Calculated properties

one Cu atom on free-standing pristine monolayer 1T-PtSe2 was studied in HSE06+rVV10 on r2SCAN+rVV10 geometries (remark: the same calculation in r2SCAN+rVV10 missed its lab check), where its binding energy (at its deepest site, against the free atom, positive if bound) equals 1.75 eV and its energy relative to the free atom (at the transition state for passing through) equals -0.19 eV.
the gas-phase dissociative ionization e⁻ + ZnEt(OMe) → Zn(OMe)⁺ + C2H5 + 2 e⁻ was studied in CCSD(T)//ωB97X-D3(BJ) (remark: not checked against measurements), where its thermochemical threshold energy at 0 K equals 11.42 eV.
Within CCSD(T)//ωB97X-D3(BJ), electron-impact ion-pair formation from gas-phase V(NH2)4 yielding V(NH2)3⁺ and NH2⁻ (remark: not checked against measurements; some of this molecule's thresholds have a large triples correction) is found to have a thermochemical threshold energy at 0 K of 9.52 eV.
A surface In atom (bonded to 3 P; 0.7 Å below the surface's top heavy atom; one of 6 alike) of clean (110) surface of InP was studied in r2SCAN+rVV10, where its shortest bond length In-P equals 2.51 Å and its longest bond length In-P equals 2.52 Å.
the gas-phase reaction Ga(tBu)Cl2 → GaHCl2 + Me2C=CH2 was studied in ωB97M-V//PBE0-D3(BJ) (remark: not checked against measurements), where its reaction enthalpy at 298 K equals 98.9 kJ/mol, its Gibbs energy of reaction at 298 K and 1 bar equals 51 kJ/mol, its Gibbs energy of reaction at 500 K and 1 bar equals 16 kJ/mol and its Gibbs energy of reaction at 700 K and 1 bar equals -18 kJ/mol.
Mo_5 cluster on the clean Ta-terminated θ-TaN(0001) surface (non-reacted adsorption configuration) was studied in PBEsol (remark: the same calculation in r2SCAN+rVV10 missed its lab check), where its energy of the heaped or upright form less the flat-lying form equals 1.36 eV.
Within LDA, wurtzite AlN with 16.7% Be and 16.7% Si on the cation sublattice (zero stress, one Al32Be8Si8N48 special quasirandom structure (SQS)) (remark: not checked against measurements) is found to have a lattice constant a of 3.021 Å and a lattice constant c of 4.840 Å.
Bis(ethylbenzene)molybdenum adsorbed on amorphous Si3N4 with 4.3 NH2 and 4.3 NH per nm² (1.16 nm² cell) was studied in transition-state theory on optB88-vdW//r2SCAN+rVV10 (remark: not checked against measurements; a structure isn't fully relaxed; crowded by its periodic images; one patch of a glass that a learned potential made; the slab has a lower form), where its Arrhenius activation energy of molecular desorption (250 °C) equals 1.13 eV, its log10 of the rate constant of molecular desorption in s⁻¹ (150 °C) equals 4.5, its log10 of the rate constant of molecular desorption in s⁻¹ (250 °C) equals 7.1, its log10 of the rate constant of molecular desorption in s⁻¹ (350 °C) equals 8.8 and its log10 of the rate constant of molecular desorption in s⁻¹ (450 °C) equals 10.0.
The etch step (*Si)SiF3 + HCl(g) → *SiH + SiClF3(g) (HCl breaking the last Si-Si back bond; once the site has reacted with 2 HF) on (2×1) Si(100) with H on every dimer atom, one each (1.18 nm² surface cell) was studied in ωB97M-V//r2SCAN+rVV10 (remark: not checked against measurements; a better way to the gas may need less; other bonds change too; the product probably lies well above its usual form), where its desorption energy of the gaseous product equals 0.39 eV.
The reaction OH* + CF3COOH → O2CCF3* + H2O (surface group's replacement) on hydroxylated anatase TiO2(001) (4.7 terminal OH nm⁻²) (1.28 nm² surface cell) was studied in HSE06-D3(BJ)//r2SCAN+rVV10 (remark: not checked against measurements), where its adsorption energy before reaction (negative if bound) equals -0.92 eV, its reaction energy (from the separated reactants to the separated products) equals 0.04 eV, its reaction energy (from the separated reactants to the separated products, at the best site found) equals -0.10 eV, its reaction energy (from the separated reactants to the adsorbed products, before desorption) equals -0.69 eV and its desorption energy of the gaseous product equals 0.74 eV.
Within dielectric-dependent range-separated hybrid r2SCAN, the N adatom at the S surface of suspended single-layer Janus 2H-MoSSe is found to have a most stable charge with Fermi level in mid gap of 0.00 e, a highest stable charge of 1 e and a lowest stable charge of -1 e.
Within r2SCAN+rVV10, a Si atom (in H3OSi; bonded to 2 H and O, and to O of the surface) of the adsorbed product of the step O-SiH3* + H2O → O-SiH2(OH)* + H2 (earlier: SiH3(NiPr2) binds at O-H and loses NiPr2 as HNiPr2) on a-InGaZnO4 (6.9 OH/nm²) (surface coverage 0.86 nm⁻²) (remark: one small patch, and a learned potential made the glass; the surface is metastable, as it has a lower form; the product may have lower forms) is found to have a shortest bond length Si-H of 1.49 Å, a longest bond length Si-H of 1.50 Å, a bond length Si-O of 1.63 Å, a bond length Si-O (to the surface) of 1.62 Å and a height above the adsorbate-free surface's top heavy atom of -0.2 Å.
the zirconium–thallium neutral-atom pair in isolation (lowest state found, E(AB) − E(A) − E(B)) was studied in scalar-relativistic MP2 (remark: not checked against measurements; lacks spin-orbit coupling, which matters here; less sure, as one determinant describes the pair poorly), where its interaction energy (2.2 Å apart) equals 1.327 eV and its interaction energy (2.6 Å apart) equals -0.892 eV.
F segregated at the Σ7 (321)[-111] symmetric tilt grain boundary in fcc Ir (Γ = 1/0.83 atoms/nm²) was studied in r2SCAN (remark: not checked against measurements), where its free-surface segregation energy from a substitutional site in bulk Ir (negative if bound) (solute at its most stable site on either fracture surface) equals -4.94 eV.
An added O atom (bonded to 1 H at 0.97 Å and 1 Si at 1.64 Å with an angle of 119°; 0.1 Å into the amorphous SiO2 from the interface) at a Si dangling bond (backed by three Si, a centre of the Pb family) with added OH (charge 0; 0.3 Å into the Si from the interface) in a stack of SiO2 on (001) silicon (model 3) was studied in r2SCAN ΔSCF on HSE06 geometries (remark: atoms' shifts narrowly missed their lab check; one small model of the interface; includes a wider rearrangement of the stack; atoms move off their sites), where its core-level O 1s binding-energy shift (relative to the mean line inside the amorphous SiO2 without the defect) equals -1.37 eV.
Within HSE06 on r2SCAN geometries, an O atom (bonded to 4 Ga; 2.39 Å from the defect) at an O vacancy holding one H (charge +1; as H on metal; the missing O was bonded to 3 Ga; nearest metals Ga at 1.7 Å, Ga at 2.0 Å, Ga at 2.0 Å, Ga at 2.9 Å and Ga at 3.1 Å) in amorphous Ga2O3 (remark: such values missed their lab check; a learned potential made the glass) is found to have a quadrupole coupling C_Q of ¹⁷O of 4.09 MHz.
Within ωB97X-D3(BJ), gaseous RuF2Cl2⁺ (doublet, cation of: dichlorodifluororuthenium) is found to have a zero-point energy of 0.206 eV, a lowest harmonic wavenumber of 125 cm-1 and a highest harmonic wavenumber of 810 cm-1.
Within PBE0-D3(BJ)//ωB97X-D3(BJ), the gas-phase dissociative ionization e⁻ + (SiH2O)3 → H5O3Si3 (SMILES O1[SiH]O[SiH2]O[SiH2]1) + H⁺ + 2 e⁻ (parent molecule: cyclotrisiloxane) (remark: not checked against measurements) is found to have a thermochemical threshold energy at 0 K of 17.45 eV.
bromine-exchanged hydroxylated α-Al2O3(0001) (15.3 bridging OH nm⁻², 5.1 nm⁻² of them replaced by Br) (1.37 nm² surface cell) was studied in r2SCAN+rVV10 (remark: a rebuilt layer, which a real surface needn't reach; from a provisional projection), where its mean Br-Al ICOHP (added Br bonded to 1 Al) equals -6.16 eV and its mean Br-Al bond order ICOBI (added Br bonded to 1 Al) equals 0.82.
The reaction O-AlMe2* + H2O + H2O → O-AlMe(OH)* + CH4 + H2O (co-reactant's ligand exchange; following O-H* + AlMe3 → O-AlMe2* + CH4; the grafted Al is bonded to one O and one OH of the surface) on α-cristobalite SiO2(101) with 4.9 single Si-OH groups per nm² (1.63 nm² surface cell) was studied in rev-vdW-DF2//r2SCAN+rVV10 (remark: r2SCAN+rVV10 missed its lab check on barriers), where its transition-state energy (relative to the separated reactants) equals -0.82 eV, its reverse barrier (from the adsorbed products) equals 1.28 eV and its overall barrier (largest rise from any state to a later one, desorption included) equals 0.57 eV.
Within r2SCAN, orthorhombic YAu3 (Pmmn, no. 59) (crystal structure from r2SCAN, cell edges a, c, b in order of increasing length) is found to have a ballistic conductance per area (across the (111) plane) of 0.453 ×10¹⁵ S/m².
gaseous Ga(OH)3 (name: trihydroxogallium) was studied in binary-encounter-Bethe (BEB) theory on Hartree-Fock orbitals with an ωB97M-V threshold (remark: not checked against measurements), where its total electron-impact ionization cross section at 100 eV equals 7.93 Å², its total electron-impact ionization cross section at 200 eV equals 7.01 Å², its total electron-impact ionization cross section at 500 eV equals 4.59 Å² and its total electron-impact ionization cross section at 1000 eV equals 2.94 Å².
Within ωB97M(2)//PBE0-D3(BJ), the gas-phase reaction Bi(NHtBu)3 → Bi(NH2)(NHtBu)2 + Me2C=CH2 (remark: not checked against measurements) is found to have a reaction enthalpy at 298 K of 71.8 kJ/mol.
Within BEEF-vdW on rescaled rev-vdW-DF2 geometries, P substituting for one Al atom at a depth of 1.1 Å in Al-terminated Al3Ta(110) (remark: the same calculation in rev-vdW-DF2 missed its lab check on pure metals) is found to have a substitution energy (P taken from gaseous PH3 minus 3/2 H2, Al returned to solid Al) of 0.28 eV and a segregation energy (from the like site 4.0 Å deep, negative if this site is favored) of -0.10 eV.
wurtzite AlN with 12.5% Ca and 12.5% Ti on the cation sublattice (zero stress, one Al36Ca6Ti6N48 special quasirandom structure (SQS)) was studied in r2SCAN+rVV10, where its effective coordination number of Al equals 3.9, its mean bond length of Al equals 1.899 Å, its effective coordination number of Ti equals 3.9, its mean bond length of Ti equals 1.930 Å, its effective coordination number of Ca equals 4.0 and its mean bond length of Ca equals 2.257 Å.
Within HISS, a Re_Zr center in monoclinic zirconium(IV) oxide (total magnetic moment 0 μB for q = +3 and 1 μB for q = +2) (remark: such values missed their lab check) is found to have an emission width at 0 K (electron capture at charge +3) of 0.58 eV.
Within HSE06 on r2SCAN geometries, an O atom (bonded to 2 In and 1 Ga; 2.46 Å from the defect) at interstitial H (charge +1; as a hydroxyl; nearest metals Ga at 2.3 Å, Ga at 2.4 Å, Ga at 2.5 Å, In at 3.1 Å and In at 3.2 Å) in amorphous oxide of In and Ga in the atomic ratio 1:5 (remark: such values missed their lab check; a learned potential made the glass) is found to have a quadrupole coupling C_Q of ¹⁷O of 5.34 MHz.
Re7B3 (P63mc) (r2SCAN structure) was studied in r2SCAN with spin–orbit coupling + Boltzmann transport with a constant mean free path (remark: the same calculation in r2SCAN missed its lab check; a component's sign depends on the scattering that is assumed), where its ordinary weak-field Hall coefficient at 295 K (negative if electron-like) (field along a) equals 0.073 ×10⁻¹⁰ m³/C, its ordinary weak-field Hall coefficient at 295 K (negative if electron-like) (field along c) equals -3.13 ×10⁻¹⁰ m³/C and its ordinary weak-field Hall coefficient at 295 K (negative if electron-like) (averaged over directions) equals -0.994 ×10⁻¹⁰ m³/C.
Within HSE06 on r2SCAN geometries, the (111) coherent twin boundary in cubic SiC (carborundum) (F-43m, no. 216) (rotational twin, in-plane biaxial tension, ε = +2%, periodic array with 35 Å spacing) (remark: not checked against measurements) is found to have a calculated band gap without the fault of 2.111 eV.
Within scalar-relativistic LDA, the sodium–lead neutral-atom pair in isolation (lowest state found, head-on (180° c.m. scattering), c.m. energies) (remark: not checked against measurements; lacks spin-orbit coupling, which matters here) is found to have a distance of closest approach (at 1 eV) of 2.043 Å, a distance of closest approach (at 3 eV) of 1.871 Å, a distance of closest approach (at 10 eV) of 1.595 Å, a distance of closest approach (at 30 eV) of 1.319 Å and a distance of closest approach (at 100 eV) of 1.037 Å.
Within optB88-vdW//rev-vdW-DF2, the surface dissociation step CH3CCH* + * → CH3CC* + H* on Al/Co-terminated CoAl(110) (remark: not checked against measurements) is found to have a reaction energy (each species adsorbed separately) of 0.15 eV.
P42/nmc-phase ZrO2 whose cation sites are 6.25% Er and whose O sites are 1.56% vacant, the vacancies compensating the dopant (epitaxial constraint: polar phase (001), biaxial strain -2%, orientation of lowest energy for this phase, 1 SQS, Zr30Er2O63) was studied in r2SCAN+rVV10 (remark: not checked against measurements), where its shortest edge of the pseudocubic cell equals 4.974 Å, its middle edge of the pseudocubic cell equals 5.137 Å and its longest edge of the pseudocubic cell equals 5.173 Å.